We ran r²SCAN+rVV10//rev-vdW-DF2 on H–O bond cleavage in adsorbed OH on Cu(111), leaving H* and O* (remark: not checked against measurements) and found that its reaction energy with each species adsorbed separately is 0.50 eV.